Simulation summary

crystal, symmetry, system, functional, remark, result, lab value
In3Ga3AlSb7, R3m, -1% uniaxial strain along [0001], LAK, -, volume 33.5 Å³/atom, -
β-CoGa, -, -, PBE, -, density of states N(E) averaged over approximately EF ± 0.2 eV 0.631 states/eV per atom; average band velocity magnitude at EF 2.637 10⁵ m/s, -
6H-ZnS, P6₃mc, -1.5% uniaxial strain along [0001], PBE, -, E_strain 1.633 meV per atom; axial stress under uniaxial loading (tensile positive) -1.727 GPa, -
Fe-Co-Pd-Ni compound FeCoPdNi, Pmmm, -, EAM (force field), -, bulk elastic modulus 155 GPa, -
HfZr₂SiO₈, P4̄2m, at 7.5 GPa, LDA, -, calculated lowest direct band-gap energy E_dir 3.926 eV, -
Pd-In compound PdIn, Pm3̄m, -, PBEsol, without LO-TO splitting, top zone-centre optical mode 145 cm^-1, -
AlB7N8, Cm, at 4 GPa, PBE+D3(BJ), doubtful, directionally averaged hole effective mass (harmonic mean) 1.092 m0, -
SnZn₄SeTe₄, R3m, -, PBEsol, -, heat of formation -0.21 eV atom⁻¹, -
HfRuSi, F-43m, -, SevenNet-l3i5 (machine-learned potential), -, polycrystalline P-wave velocity 3.861 km s⁻¹; S-wave velocity of the polycrystalline material 1.480 km s⁻¹; ΘD (elastic) 189.8 K, -
Ni-Al compound Ni₃Al₄, R3̄m, +2.25% shear strain between [0001] and [1-100], PBE, -, density of states N(E) averaged over approximately EF ± 0.2 eV 0.572 states/eV per atom, -
scandium aluminum nitride Sc₆AlN₇, R3̄m, -, LDA, -, volume 10.5 Å³/atom, -
scandium indium gallium oxide ScInGa₂O₆, R3, -, MACE-MPA-0 (machine-learned potential), -, Voigt–Reuss–Hill shear modulus 70.42 GPa; aggregate Young's modulus Y (VRH) 184.2 GPa; elastic modulus C11 291.8 GPa; elastic modulus C12 142.6 GPa; elastic modulus C13 92.36 GPa; elastic modulus C33 224.0 GPa, -
Eu-Ga-Al compound EuGa₃Al, I4mm, +1.6% uniaxial strain along [001], PBE, -, magnetic moment per atom 1.37 μB/atom, -
B₅P₄Sb, Imm2, -, GFN1-xTB (tight binding), -, volume 12.7 Å³/atom, -
ordered Ge₀.₇Si₀.₃, R3m, at 2 GPa, MACE-MPA-0 (machine-learned potential), -, volume 21.8 Å³/atom, -
VMoC, P3m1, +0.5% biaxial strain in the (11-20) plane, optB88-vdW, -, density of states N(E) averaged over approximately EF ± 0.2 eV 0.510 states/eV per atom; average band velocity magnitude at EF 4.424 10⁵ m/s, -
HfZr2SnO8, I-4, -, r²SCAN, doubtful: it includes the strain energy of another functional's geometry, heat of formation -3.31 eV atom⁻¹, -
cesium lithium scandium chloride Cs₂LiScCl₆, R3̄m, -, r²SCAN, -, length of lattice vector a 7.309 Å; c-axis lattice parameter 35.96 Å; ρ_calc 3.177 g/cm³; average nearest-neighbor distance ⟨dNN⟩ 2.734 Å, "a = 7.3, c = 36.01 Å (12L, powder X-ray diffraction)"
SiSe₂, Pa3̄, -, rev-vdW-DF2, -, heat of formation -0.02 eV atom⁻¹, "SiSe2 (phase not stated): formation enthalpy -177.6 kJ/mol (single crystal, 298.15 K, fluorine combustion calorimetry)"
cubic CsPbBr₃, -, +1.8% shear strain between [110] and [001], PET-OMAD-S (machine-learned potential), without LO-TO splitting, top zone-centre optical mode 98 cm^-1, -
ordered PbZr₀.₅Ti₀.₅O₃, P4mm, -, HSE06, -, calculated band gap 3.07 eV, -
yttrium scandium gallium nitride YSc₄GaN₆, Cm, -, r²SCAN, -, directionally averaged hole effective mass (harmonic mean) 0.404 m0, -
pyrochlore Bi2Sn2O7, Fd-3m, "+4.5% biaxial strain in the (001) plane, other dimensions held", PBEsol, doubtful, directionally averaged hole effective mass (harmonic mean) 3.545 m0; E_strain 58.02 meV per atom, -
palladium tantalum sulfide PdTa₂S₅, -, "nanosheet, on the lattice of PdTa2Se5", PBEsol, -, VBM depth below vacuum 5.58 eV, -
PbSnSSe, Amm2, at 2 GPa, r²SCAN, -, d_max from Pb to its first coordination shell 2.982 Å; volume strain εV -5.360 %, -
aluminum lead oxide AlPbO₂, P6₃/mmc, -, MACE-MPA-0 (machine-learned potential), -, bulk elastic modulus 57 GPa, -
TiSi₂O₆, C2, -1% biaxial strain in the (100) plane, PBEsol, -, volume 14.5 Å³/atom, -
Pb2HfTiO6, P4/mmm, -, mBJ, doubtful, me* 1.01 m0, -
Re₆PbGeC₂, P4/mmm, -, PBE, -, heat of formation 0.69 eV atom⁻¹, -
ordered W₀.₇₅Mo₀.₂₅O₃, Pmm2, -3% uniaxial strain along [010], PBEsol, -, volume 13.8 Å³/atom, -
titanium iridium palladium silicide Ti₂IrPdSi₄, Pm, -, r²SCAN, -, length of lattice vector a 4.777 Å; b lattice parameter 3.897 Å; c-axis lattice parameter 6.345 Å; ρ_calc 7.241 g/cm³; average nearest-neighbor distance ⟨dNN⟩ 2.463 Å; angle between the a and c axes of the conventional cell 100.3 °, -
Ti-Cr-Al-Sn compound Ti₄Cr₂AlSn, R3̄m, -, SevenNet-l3i5 (machine-learned potential), -, Voigt–Reuss–Hill shear modulus 23.04 GPa; aggregate Young's modulus Y (VRH) 65.85 GPa; elastic modulus C11 181.2 GPa; elastic modulus C12 133.7 GPa; elastic modulus C13 138.6 GPa; elastic modulus C33 212.9 GPa, -